La3Ga2Si4 (space group C2/m) | r2SCAN meta-GGA | Drude plasma energy ħΩ_p: 3.84 eV | square root of the mean-square Fermi velocity: 5.20 ×10⁵ m/s | electrical resistivity times electron MFP: 19.2 ×10⁻¹⁶ Ω m² | lowest Drude plasma frequency: 3.17 eV | maximum plasma frequency: 4.34 eV | ρλ product along the best axis: 16.1 ×10⁻¹⁶ Ω m²
ordered SrSn0.5Ge0.5Se2 (space group P2/m) | r²SCAN+rVV10 | electron effective mass m*: 0.27 mₑ
Ag2MgSnSe4 (space group I-42m) | r²SCAN+rVV10 shifted to the HSE06 gap | calculated absorption onset relative to the band gap: 0.02 eV | direct absorption edge (α = 10 μm⁻¹): 2.13 eV | absorption coefficient at 589 nm from direct transitions: 9.3 per μm | ideal solar cell efficiency η (thickness L = 0.5 μm, direct absorption): 30.3 %
RbSrInO3 (space group Cmcm) | r²SCAN + SOC | hole-band spin splitting: 0.00 meV | coefficient α of the SOC-induced valence-band spin splitting: 0.00 eV Å | SOC-induced conduction-band spin splitting: 0.00 meV | linear spin-splitting coefficient of the conduction band: 0.00 eV Å
K2PmScSe4 (space group P2/m) | r²SCAN+rVV10 | DOS effective mass m_d* of the conduction band: 0.95 mₑ | effective conduction band density of states (300 K): 2.3e+19 cm^-3 | energy separation between the two lowest conduction bands: 0.07 eV | effective mass of a hole (m*_h): 0.66 mₑ | hole density-of-states effective mass: 1.1 mₑ | valence-band effective DOS at 300 K: 2.9e+19 cm^-3
KCrSnO4 (space group Pm) | r²SCAN+U | total magnetic moment per atom: 0.00 μB per atom
TaCoB3 (space group Cmcm) | r2SCAN meta-GGA (remark: metallic, and in good metals electrons carry most of the heat) | B/G: 1.47 | longitudinal wave velocity: 7.55 km/s | S-wave velocity V_S: 4.51 km/s | average acoustic velocity: 4.99 km/s | Debye temperature θ_D: 725 K | κ_L,min: 2.2 W/(m K)
BaCaSiS4 (space group P21/m) | HSE06 hybrid DFT | calculated band gap: 3.62 eV
Li2BaSiO4 (lithium barium orthosilicate) (space group P63cm) | r²SCAN shifted to the HSE06 gap | long-wavelength refractive index: 1.69 | electronic contribution to the dielectric constant: 2.84 | index of refraction at 589 nm: 1.70 | optical anisotropy Δn in the long-wavelength limit: 0.001 | Δn at 589 nm: 0.001 | Abbe number: 59
CoSbAsO6 (space group P-31c) | r²SCAN+U | calculated band gap: 2.68 eV
MgAg7In2Sn2 (space group I4/mmm) | r2SCAN meta-GGA | Drude plasma energy ħΩ_p: 5.78 eV | square root of the mean-square Fermi velocity: 8.83 ×10⁵ m/s | electrical resistivity times electron MFP: 13.7 ×10⁻¹⁶ Ω m² | lowest Drude plasma frequency: 4.38 eV | maximum plasma frequency: 6.36 eV | ρλ product along the best axis: 11.6 ×10⁻¹⁶ Ω m²
Ti3Mn2Cu (space group P4/mmm) | r2SCAN meta-GGA | intensity reflection coefficient at 450 nm: 42 % | intensity reflection coefficient at 550 nm: 43 % | intensity reflection coefficient at 633 nm: 49 % | intensity reflection coefficient at 650 nm: 51 %
Ta2Ni7 (space group C2/m) | r2SCAN meta-GGA | compression modulus: 250 GPa
TiTa3S6 (space group P6322) | r2SCAN meta-GGA | elastic stiffness C11: 229 GPa | elastic stiffness C12: 56.1 GPa | elastic stiffness C13: 49.8 GPa | elastic stiffness C33: 162 GPa | elastic stiffness C44: 68.6 GPa
AgCu3Cr4O12 (space group Im-3) | r²SCAN+U | magnitude of e²qQ/h at the O site: 6.19 MHz | highest nuclear quadrupole resonance frequency of oxygen: 1.75 MHz
Pt9Al2Sn (space group P4/mmm) | r2SCAN meta-GGA | imaginary dielectric function ε_2 (interband only) at 3 eV: 15 | imaginary dielectric function ε_2 (interband only) at 5 eV: 8.1